DFT results

## Sr<sub>3</sub>ZnPtO<sub>6</sub> (R-3c), calculated at 300 K
r2SCAN results
lattice thermal conductivity: 2.3 W/(m K)
isotopically pure lattice thermal conductivity: 2.3 W/(m K)
lattice thermal conductivity in 100 nm grains: 2.0 W/(m K)
lattice thermal diffusivity: 0.91 mm²/s
isochoric heat capacity: 2.54 MJ/(m³ K)
heat capacity weighted anharmonic linewidth percent of frequency: 5.3

## MgPdO<sub>3</sub> (R3c), calculated at 600 K
r2SCAN results
lattice thermal conductivity (a): 14 W/(m K)
lattice thermal conductivity (b): 14 W/(m K)
lattice thermal conductivity (c): 18 W/(m K)

## Mg<sub>3</sub>WN<sub>4</sub> (Pmn2<sub>1</sub>), calculated at 600 K
r2SCAN results
lattice thermal conductivity (a): 17 W/(m K)
lattice thermal conductivity (b): 14 W/(m K)
lattice thermal conductivity (c): 19 W/(m K)

## CrNbS<sub>5</sub> (P2<sub>1</sub>/m), calculated at 600 K
r²SCAN+rVV10 results
remark: metallic, and in good metals electrons carry most of the heat; the lattice part leaves out scattering by electrons, so may be too high
lattice thermal conductivity (a): 1.5 W/(m K)
lattice thermal conductivity (b): 7.3 W/(m K)
lattice thermal conductivity (c): 2.8 W/(m K)

## cubic K<sub>2</sub>LiAlF<sub>6</sub>, calculated at 300 K
r2SCAN results
lattice thermal conductivity: 2.7 W/(m K)
isotopically pure lattice thermal conductivity: 2.7 W/(m K)
lattice thermal conductivity in 100 nm grains: 2.4 W/(m K)
lattice thermal diffusivity: 0.94 mm²/s
isochoric heat capacity: 2.91 MJ/(m³ K)
heat capacity weighted anharmonic linewidth percent of frequency: 5.1

## AgAuSe (P21), at 300 K
r²SCAN+rVV10 results
lattice thermal conductivity (a): 0.39 W/(m K)
lattice thermal conductivity (b): 0.91 W/(m K)
lattice thermal conductivity (c): 0.79 W/(m K)

## Sm2ThS5 (Pnma), at 300 K
r2SCAN results
lattice thermal conductivity: 1.9 W/(m K)
isotopically pure lattice thermal conductivity: 2.0 W/(m K)
lattice thermal conductivity in 100 nm grains: 1.4 W/(m K)
lattice thermal diffusivity: 1.2 mm²/s
isochoric heat capacity: 1.67 MJ/(m³ K)
heat capacity weighted anharmonic linewidth percent of frequency: 2.8

## MnSbSe<sub>2</sub>Br (Pnma), calculated at 300 K
r²SCAN+rVV10 results
lattice thermal conductivity: 1.1 W/(m K)
isotopically pure lattice thermal conductivity: 1.1 W/(m K)
lattice thermal conductivity in 100 nm grains: 0.88 W/(m K)
lattice thermal diffusivity: 0.68 mm²/s
isochoric heat capacity: 1.59 MJ/(m³ K)
heat capacity weighted anharmonic linewidth percent of frequency: 4.6

## SrGeN<sub>2</sub> (C2/c), calculated at 600 K
r2SCAN results
lattice thermal conductivity: 1.8 W/(m K)
isotopically pure lattice thermal conductivity: 1.8 W/(m K)
lattice thermal conductivity in 100 nm grains: 1.6 W/(m K)
lattice thermal diffusivity: 0.66 mm²/s
isochoric heat capacity: 2.71 MJ/(m³ K)
heat capacity weighted anharmonic linewidth percent of frequency: 4.0

## CrPSe<sub>3</sub>S (C2/m), calculated at 600 K
r²SCAN+rVV10 results
lattice thermal conductivity (a): 3.3 W/(m K)
lattice thermal conductivity (b): 2.2 W/(m K)
lattice thermal conductivity (c): 0.58 W/(m K)

## scheelite-type sodium periodate, calculated at 300 K
r2SCAN results
lattice thermal conductivity: 1.2 W/(m K)
isotopically pure lattice thermal conductivity: 1.2 W/(m K)
lattice thermal conductivity in 100 nm grains: 1.1 W/(m K)
lattice thermal diffusivity: 0.53 mm²/s
isochoric heat capacity: 2.31 MJ/(m³ K)
heat capacity weighted anharmonic linewidth percent of frequency: 5.1

## Pb3P4O13 (P-1), at 300 K
r2SCAN results
lattice thermal conductivity (a): 0.74 W/(m K)
lattice thermal conductivity (b): 0.83 W/(m K)
lattice thermal conductivity (c): 0.87 W/(m K)

## Ba2Ca2BiAsO (I4mm), at 300 K
r²SCAN+rVV10 results
lattice thermal conductivity: 2.8 W/(m K)
isotopically pure lattice thermal conductivity: 2.8 W/(m K)
lattice thermal conductivity in 100 nm grains: 1.8 W/(m K)
lattice thermal diffusivity: 2.0 mm²/s
isochoric heat capacity: 1.36 MJ/(m³ K)
heat capacity weighted anharmonic linewidth percent of frequency: 2.6

## B<sub>6</sub>O (boron suboxide) (Cmcm), calculated at 600 K
r2SCAN results
lattice thermal conductivity (a): 74 W/(m K)
lattice thermal conductivity (b): 53 W/(m K)
lattice thermal conductivity (c): 55 W/(m K)

## congolite (iron chlorine boracite), calculated at 300 K
r²SCAN+U results
lattice thermal conductivity: 10 W/(m K)
isotopically pure lattice thermal conductivity: 10 W/(m K)
lattice thermal conductivity in 100 nm grains: 5.1 W/(m K)
lattice thermal diffusivity: 4.2 mm²/s
isochoric heat capacity: 2.40 MJ/(m³ K)
heat capacity weighted anharmonic linewidth percent of frequency: 0.83

## M'-gadolinium tantalate, calculated at 300 K
r2SCAN results
lattice thermal conductivity (a): 7.8 W/(m K)
lattice thermal conductivity (b): 5.2 W/(m K)
lattice thermal conductivity (c): 8.0 W/(m K)

## SrGd<sub>2</sub>O<sub>4</sub> (Pnma), calculated at 300 K
r2SCAN results
lattice thermal conductivity (a): 2.2 W/(m K)
lattice thermal conductivity (b): 5.1 W/(m K)
lattice thermal conductivity (c): 2.1 W/(m K)

## InHf<sub>2</sub>(PO<sub>4</sub>)<sub>3</sub> (R-3c), calculated at 300 K
r2SCAN results
lattice thermal conductivity (a): 0.94 W/(m K)
lattice thermal conductivity (b): 0.94 W/(m K)
lattice thermal conductivity (c): 1.1 W/(m K)

## SrCaMgAsP (Cmc2<sub>1</sub>), calculated at 300 K
r²SCAN+rVV10 results
lattice thermal conductivity (a): 3.7 W/(m K)
lattice thermal conductivity (b): 2.4 W/(m K)
lattice thermal conductivity (c): 2.8 W/(m K)

## YMnTeO<sub>6</sub> (C2/c), calculated at 300 K
r²SCAN+U results
lattice thermal conductivity: 8.0 W/(m K)
isotopically pure lattice thermal conductivity: 8.0 W/(m K)
lattice thermal conductivity in 100 nm grains: 5.4 W/(m K)
lattice thermal diffusivity: 3.2 mm²/s
isochoric heat capacity: 2.48 MJ/(m³ K)
heat capacity weighted anharmonic linewidth percent of frequency: 1.4

## MgTe (P63/m), at 300 K
r²SCAN+rVV10 results
lattice thermal conductivity: 1.9 W/(m K)
isotopically pure lattice thermal conductivity: 2.0 W/(m K)
lattice thermal conductivity in 100 nm grains: 1.3 W/(m K)
lattice thermal diffusivity: 2.0 mm²/s
isochoric heat capacity: 0.97 MJ/(m³ K)
heat capacity weighted anharmonic linewidth percent of frequency: 1.7

## CrTiVSe<sub>4</sub> (Cm), calculated at 600 K
r2SCAN results
lattice thermal conductivity: 3.0 W/(m K)
isotopically pure lattice thermal conductivity: 3.0 W/(m K)
lattice thermal conductivity in 100 nm grains: 2.4 W/(m K)
lattice thermal diffusivity: 1.5 mm²/s
isochoric heat capacity: 2.04 MJ/(m³ K)
heat capacity weighted anharmonic linewidth percent of frequency: 2.1

## Ag<sub>2</sub>CdP<sub>2</sub>S<sub>6</sub> (C2/c), calculated at 300 K
r²SCAN+rVV10 results
lattice thermal conductivity (a): 1.5 W/(m K)

## NbP<sub>2</sub>S<sub>8</sub> (P-4n2), calculated at 300 K
r2SCAN results
lattice thermal conductivity (a): 2.3 W/(m K)
lattice thermal conductivity (b): 2.3 W/(m K)
lattice thermal conductivity (c): 0.83 W/(m K)